At the hybrid DFT (HSE06) level, P on Bi's site in rhombohedral Bi2Se3 (R-3m) shows a distance between P and its nearest neighbor Se in the +2 charge state of 2.20 Å, a displacement of P from the lattice site in charge state +2 of 0.84 Å, a distance between P and its nearest neighbor Se in the 0 charge state of 2.32 Å and a displacement of P from the lattice site in charge state 0 of 0.26 Å.